With r2SCAN, we obtain for the (110) surface of LaCu3Ti4O12 (Im-3) a surface energy of 1.2 J/m².
Calculations on the (010) surface of Lu2Hf3 (Cmme) with r2SCAN yield a surface energy of 0.8 J/m².
With r2SCAN, we obtain for a (111)-oriented WMnFeAl surface (F$\bar{4}$3m) (non-spin-polarized) a surface energy of 3.9 J/m².
Calculations on a (210)-oriented V$_3$Ru$_8$Al$_3$Sn$_2$ surface (Pm$\bar{3}$m) with r²SCAN+rVV10 yield a surface energy of 3.0 J/m².
Calculations on the (001) face of Fe2SmSi2 (I4/mmm) (alternative termination, non-spin-polarized) with PBEsol yield a surface energy of 1.9 J/m².
With r²SCAN+rVV10, we obtain for a (0001)-oriented RbTl$_3$Cl$_2$F$_2$ surface (R$\bar{3}$m) a surface energy of 0.3 J/m².
Calculations on the (001) surface of LiZnAlS3 (P21) with r2SCAN yield a surface energy of 0.5 J/m².
With r2SCAN, we obtain for a (0001)-oriented Mo$_2$Ge$_2$C surface (P6$_3$/mmc) a surface energy of 1.1 J/m².